Calculated properties

compound  case  theory  remark  result
polar orthorhombic (Pca21) HfO2 with Al on 3.12% of the cation sites and V on 3.12% of the cation sites  stress-free, one quasi-random Hf30AlVO64 cell, uniform polarization reversal with oxygen crossing the cation planes, through Pbcm  r2SCAN  not checked against measurements  polarisation switching barrier 171.5 meV per formula unit; ΔE(reversed − initial), same dopant site occupancy -3.5 meV per formula unit; spontaneous polarisation along c, taken as half the switched charge 77.0 μC/cm²
polar orthorhombic (Pca21) Hf0.75Zr0.25O2 with Ge on 3.12% of the cation sites  stress-free, one quasi-random Hf23Zr8GeO64 cell, uniform polarization reversal through the tetragonal structure  PBEsol  not checked against measurements  polarisation switching barrier 44.3 meV per formula unit; ΔE(reversed − initial), same dopant site occupancy -1.2 meV per formula unit; spontaneous polarisation along c, taken as half the switched charge 50.4 μC/cm²
polar Pca2₁ phase of ZrO<sub>2</sub> with 6.25 cat.% Ca and 12.5 cat.% Nb  0 GPa, one Zr<sub>26</sub>Nb<sub>4</sub>Ca<sub>2</sub>O<sub>64</sub> quasirandom supercell, spatially uniform +P to −P switching, cross-plane oxygen motion through Pbcm  HSE06 on r2SCAN+rVV10 geometries  not checked against measurements  polarisation switching barrier 150.7 meV per formula unit
polar Pca2₁ phase of HfO<sub>2</sub> with 6.25 cat.% Y and 6.25 cat.% Nb  (001) film biaxially strained by 0%, one Hf<sub>28</sub>Y<sub>2</sub>Nb<sub>2</sub>O<sub>64</sub> SQS, P reversal in 32 f.u., lowest path found, path unconstrained  LDA  not checked against measurements  polarisation switching barrier 39.0 meV per formula unit
polar orthorhombic (Pca21) Hf0.5Zr0.5O2 with La on 3.12% of the cation sites, Gd on 3.12% of the cation sites and compensating vacancies on 1.56% of the O sites  stress-free, one quasi-random Hf15Zr15LaGdO63 cell, uniform polarization reversal with the polar and spacer layers swapping roles  r2SCAN  not checked against measurements  polarisation switching barrier 51.5 meV per formula unit; ΔE(reversed − initial), same dopant site occupancy 14.7 meV per formula unit; spontaneous polarisation along c, taken as half the switched charge 45.9 μC/cm²
polar orthorhombic (Pca21) ZrO<sub>2</sub> with La on 6.25% of the cation sites and compensating vacancies on 1.56% of the O sites  (111) film biaxially strained by 0%, one Zr<sub>30</sub>La<sub>2</sub>O<sub>63</sub> SQS, P reversal in 32 f.u., lowest path found, path unconstrained  r2SCAN+rVV10  not checked against measurements  polarisation switching barrier 29.5 meV per formula unit
polar orthorhombic (Pca21) ZrO2 with Mg on 3.12% of the cation sites, compensating vacancies on 1.56% of the O sites and uncompensated vacancies on 3.12% of the O sites  stress-free, one quasi-random Zr31MgO61 cell, uniform polarization reversal through the tetragonal structure  PBEsol  not checked against measurements  polarisation switching barrier 41.3 meV per formula unit; ΔE(reversed − initial), same dopant site occupancy 17.6 meV per formula unit; spontaneous polarisation along c, taken as half the switched charge 50.6 μC/cm²
polar Pca2₁ phase of ZrO<sub>2</sub> with 6.25 cat.% Ba and 12.5 cat.% Ta  zero stress, one Zr<sub>26</sub>Ta<sub>4</sub>Ba<sub>2</sub>O<sub>64</sub> SQS supercell, coherent switching path through the t-phase  r2SCAN  not checked against measurements  polarisation switching barrier 27.1 meV per formula unit; ΔE(reversed − initial), same dopant site occupancy -17.1 meV per formula unit; spontaneous polarisation along c, taken as half the switched charge 48.2 μC/cm²
wurtzite AlN co-doped with Sr (8.33% of cation sites) and Hf (8.33% of cation sites)  cell relaxed to zero stress, single Al<sub>40</sub>Sr<sub>4</sub>Hf<sub>4</sub>N<sub>48</sub> SQS, lowest-energy polarization inversion path found with no imposed uniformity, 48 f.u.  r2SCAN  not checked against measurements  polarisation switching barrier 71.5 meV per formula unit
wurtzite GaN with 33.3% Gd on the cation sublattice  (0001) film biaxially strained by -2%, one Ga<sub>32</sub>Gd<sub>16</sub>N<sub>48</sub> SQS, P reversal in 48 f.u., lowest path found, path unconstrained  r2SCAN+rVV10  not checked against measurements  polarisation switching barrier 50.1 meV per formula unit
wurtzite GaN co-doped with Ca (25% of cation sites) and Nb (12.5% of cation sites)  σ = 0, Ga<sub>30</sub>Ca<sub>12</sub>Nb<sub>6</sub>N<sub>48</sub> SQS (one configuration), homogeneous P reversal, wurtzite → h-BN-like → inverted wurtzite  r2SCAN+rVV10  not checked against measurements  polarisation switching barrier 211.9 meV per formula unit; ΔE(reversed − initial), same dopant site occupancy 12.2 meV per formula unit; spontaneous polarisation along c, taken as half the switched charge 116.9 μC/cm²
polar orthorhombic (Pca21) Hf<sub>0.5</sub>Zr<sub>0.5</sub>O<sub>2</sub> with Tb on 18.8% of the cation sites and compensating vacancies on 4.69% of the O sites  cell relaxed to zero stress, single Hf<sub>13</sub>Zr<sub>13</sub>Tb<sub>6</sub>O<sub>61</sub> SQS, lowest-energy polarization inversion path found with no imposed uniformity, 32 f.u.  r2SCAN+rVV10  not checked against measurements; the polar phase is strongly distorted; a more distorted form of the stress-free polar phase is lower  polarisation switching barrier 64.4 meV per formula unit
polar orthorhombic (Pca21) HfO2 with Be on 3.12% of the cation sites and compensating vacancies on 1.56% of the O sites  (001) film at 0% biaxial strain, one quasi-random Hf31BeO63 cell, uniform polarization reversal through the tetragonal structure  r2SCAN+rVV10  not checked against measurements; the tetragonal structure is distorted  polarisation switching barrier 53.8 meV per formula unit; ΔE(reversed − initial), same dopant site occupancy 5.9 meV per formula unit; spontaneous polarisation along c, taken as half the switched charge 50.2 μC/cm²
wurtzite-type AlN containing O at 6.25% of anion sites and charge-balancing cation vacancies at 2.08% of cation sites  (0001) film at -3% biaxial strain, Al47N45O3 cell, lowest unconstrained path found for polarization reversal in 48 formula units  PBEsol  not checked against measurements  polarisation switching barrier 95.4 meV per formula unit
polar orthorhombic (Pca21) HfO<sub>2</sub> with Y on 12.5% of the cation sites and compensating vacancies on 3.12% of the O sites  (001)-oriented film at -2% epitaxial strain, biaxial, one Hf<sub>28</sub>Y<sub>4</sub>O<sub>62</sub> special quasirandom structure, uniform switching through the t-phase  r2SCAN+rVV10  not checked against measurements  polarisation switching barrier 41.5 meV per formula unit; ΔE(reversed − initial), same dopant site occupancy 38.1 meV per formula unit; spontaneous polarisation along c, taken as half the switched charge 40.8 μC/cm²
wurtzite AlN with Ca on 16.7% of the cation sites and Zr on 16.7% of the cation sites  (0001) film at 0% biaxial strain, one quasi-random Al32Ca8Zr8N48 cell, lowest unconstrained path found for polarization reversal in 48 formula units  HSE06 on r2SCAN+rVV10 geometries  not checked against measurements  polarisation switching barrier 25.6 meV per formula unit
wurtzite AlN co-doped with Zn (16.7% of cation sites) and Si (16.7% of cation sites)  ε = -3% (biaxial), (0001) film, Al<sub>32</sub>Zn<sub>8</sub>Si<sub>8</sub>N<sub>48</sub> SQS supercell, collective wurtzite-to-wurtzite inversion via the layered-hexagonal geometry  r2SCAN+rVV10  not checked against measurements  polarisation switching barrier 689.5 meV per formula unit; ΔE(reversed − initial), same dopant site occupancy 0.3 meV per formula unit; spontaneous polarisation along c, taken as half the switched charge 152.4 μC/cm²
polar orthorhombic (Pca21) Hf0.5Zr0.5O2 with N on 3.12% of the anion sites and compensating vacancies on 1.56% of the O sites  (111) film at -2% biaxial strain, one quasi-random Hf16Zr16O61N2 cell, uniform polarization reversal with the polar and spacer layers swapping roles  LDA  not checked against measurements  polarisation switching barrier 60.3 meV per formula unit; ΔE(reversed − initial), same dopant site occupancy 42.6 meV per formula unit; spontaneous polarisation along c, taken as half the switched charge 57.1 μC/cm²
wurtzite ZnS with 8.33% Mg on the cation sublattice  cell relaxed to zero stress, single Zn<sub>44</sub>Mg<sub>4</sub>S<sub>48</sub> SQS, lowest-energy polarization inversion path found with no imposed uniformity, 48 f.u.  r2SCAN+rVV10  not checked against measurements  polarisation switching barrier 82.9 meV per formula unit
polar Pca2₁ phase of HfO<sub>2</sub> with 6.25 cat.% La and 6.25 cat.% Nb  (001) thin film, in-plane biaxial strain +2%, one Hf<sub>28</sub>La<sub>2</sub>Nb<sub>2</sub>O<sub>64</sub> quasirandom supercell, homogeneous ferroelectric switching along the Pbcm path in which O²⁻ penetrates the cation planes  PBEsol  not checked against measurements  polarisation switching barrier 163.1 meV per formula unit; ΔE(reversed − initial), same dopant site occupancy 1.4 meV per formula unit; spontaneous polarisation along c, taken as half the switched charge 72.2 μC/cm²
polar orthorhombic (Pca21) Hf0.5Zr0.5O2 with Al on 3.12% of the cation sites, Gd on 3.12% of the cation sites and compensating vacancies on 1.56% of the O sites  stress-free, one quasi-random Hf15Zr15AlGdO63 cell, uniform polarization reversal with oxygen crossing the cation planes, through Pbcm  PBEsol  not checked against measurements  polarisation switching barrier 133.7 meV per formula unit; ΔE(reversed − initial), same dopant site occupancy -0.2 meV per formula unit; spontaneous polarisation along c, taken as half the switched charge 69.7 μC/cm²
polar orthorhombic (Pca21) Hf<sub>0.5</sub>Zr<sub>0.5</sub>O<sub>2</sub> with Sr on 3.12% of the cation sites and compensating vacancies on 1.56% of the O sites  (001) film biaxially strained by -1%, one Zr<sub>16</sub>Hf<sub>15</sub>SrO<sub>63</sub> SQS, P reversal in 32 f.u., lowest path found, path unconstrained  r2SCAN+rVV10  not checked against measurements  polarisation switching barrier 32.8 meV per formula unit
polar orthorhombic (Pca21) Hf<sub>0.5</sub>Zr<sub>0.5</sub>O<sub>2</sub> with Ba on 3.12% of the cation sites and compensating vacancies on 1.56% of the O sites  (111) film biaxially strained by -2%, one Zr<sub>16</sub>Hf<sub>15</sub>BaO<sub>63</sub> SQS, P reversal in 32 f.u., lowest path found, path unconstrained  LDA  not checked against measurements  polarisation switching barrier 29.6 meV per formula unit
polar Pca2₁ phase of Hf<sub>0.5</sub>Zr<sub>0.5</sub>O<sub>2</sub> with 3.12 cat.% Si and 3.12 cat.% Ce  zero stress, one Hf<sub>15</sub>Zr<sub>15</sub>SiCeO<sub>64</sub> SQS supercell, coherent switching path through the t-phase  r2SCAN  not checked against measurements; the tetragonal structure is distorted  polarisation switching barrier 30.4 meV per formula unit; ΔE(reversed − initial), same dopant site occupancy -4.7 meV per formula unit; spontaneous polarisation along c, taken as half the switched charge 46.4 μC/cm²
polar orthorhombic (Pca21) ZrO<sub>2</sub> with Al on 12.5% of the cation sites and compensating vacancies on 3.12% of the O sites  (111) thin film, in-plane biaxial strain +2%, one Zr<sub>28</sub>Al<sub>4</sub>O<sub>62</sub> quasirandom supercell, homogeneous ferroelectric switching along the Pbcm path in which O²⁻ penetrates the cation planes  PBEsol  not checked against measurements; the polar phase is strongly distorted  polarisation switching barrier 143.2 meV per formula unit; ΔE(reversed − initial), same dopant site occupancy 13.2 meV per formula unit; spontaneous polarisation along c, taken as half the switched charge 81.6 μC/cm²
polar Pca2₁ phase of ZrO<sub>2</sub> with 6.25 cat.% Y and 3.12 cat.% Mo  cell relaxed to zero stress, single Zr<sub>29</sub>Y<sub>2</sub>MoO<sub>64</sub> SQS, lowest-energy polarization inversion path found with no imposed uniformity, 32 f.u.  r2SCAN  not checked against measurements  polarisation switching barrier 18.4 meV per formula unit
polar orthorhombic (Pca21) HfO2 with La on 6.25% of the cation sites and compensating vacancies on 1.56% of the O sites  (001) film at -2% biaxial strain, one quasi-random Hf30La2O63 cell, uniform polarization reversal through the tetragonal structure  r2SCAN  not checked against measurements; the tetragonal structure is distorted  polarisation switching barrier 77.1 meV per formula unit; ΔE(reversed − initial), same dopant site occupancy 51.8 meV per formula unit; spontaneous polarisation along c, taken as half the switched charge 51.5 μC/cm²
zirconium-doped wurtzite AlN (6.25% of the cation sites) with 2.08% compensating cation vacancies  (0001) film biaxially strained by -3%, one Al<sub>44</sub>Zr<sub>3</sub>N<sub>48</sub> SQS, P reversal in 48 f.u., lowest path found, path unconstrained  PBEsol  not checked against measurements  polarisation switching barrier 71.6 meV per formula unit
wurtzite AlN co-doped with Mg (16.7% of cation sites) and Si (16.7% of cation sites)  ε = -3% (biaxial), (0001) film, Al<sub>32</sub>Mg<sub>8</sub>Si<sub>8</sub>N<sub>48</sub> SQS supercell, collective wurtzite-to-wurtzite inversion via the layered-hexagonal geometry  r2SCAN+rVV10  not checked against measurements  polarisation switching barrier 646.4 meV per formula unit; ΔE(reversed − initial), same dopant site occupancy 0.6 meV per formula unit; spontaneous polarisation along c, taken as half the switched charge 149.2 μC/cm²
wurtzite GaN co-doped with Mg (16.7% of cation sites) and Si (16.7% of cation sites)  ε = 0% (biaxial), (0001) film, Ga<sub>32</sub>Mg<sub>8</sub>Si<sub>8</sub>N<sub>48</sub> SQS supercell, collective wurtzite-to-wurtzite inversion via the layered-hexagonal geometry  r2SCAN+rVV10  not checked against measurements  polarisation switching barrier 526.7 meV per formula unit; ΔE(reversed − initial), same dopant site occupancy 3.1 meV per formula unit; spontaneous polarisation along c, taken as half the switched charge 134.5 μC/cm²
polar orthorhombic (Pca21) ZrO<sub>2</sub>  biaxial strain 0% in the (011) film plane, domain-wall-free polarization switching through the t-phase  r2SCAN+rVV10  not checked against measurements  polarisation switching barrier 43.4 meV per formula unit; spontaneous polarisation along c, taken as half the switched charge 53.7 μC/cm²; spontaneous polarization P<sub>s</sub> perpendicular to the film plane 37.9 μC/cm²
polar orthorhombic (Pca21) ZrO<sub>2</sub> with Sr on 6.25% of the cation sites and compensating vacancies on 3.12% of the O sites  (111) film biaxially strained by -2%, one Zr<sub>30</sub>Sr<sub>2</sub>O<sub>62</sub> SQS, P reversal in 32 f.u., lowest path found, path unconstrained  r2SCAN  not checked against measurements; the path passes a structure below both polar states  polarisation switching barrier 21.4 meV per formula unit